Calculated properties

r2SCAN+DMFT at 600 K with a fixed double counting, paramagnetic gives orthorhombic RuMn3 in No. 71 (double counting: fixed, bands: r2scan, kelvin: 600) a DMFT bandgap Eg in the PM phase of 0.0 eV, a local magnetic moment at long times in dynamical mean-field theory of 2.84 Bohr magnetons and a largest unscreened (instantaneous) local moment along one axis within DMFT of 3.22 Bohr magnetons. DFT-r2SCAN gives monoclinic NbYF6 in No. 6 a volume per atom of 14.8 Å^3/atom. r2SCAN+rVV10 gives rhombohedral CoAg4S3 in No. 148 an enthalpy of formation of -0.10 eV atom⁻¹. r2SCAN+rVV10 predicts that orthorhombic Sc3BiO6 in No. 54 has a volume per atom of 13.0 Å^3/atom.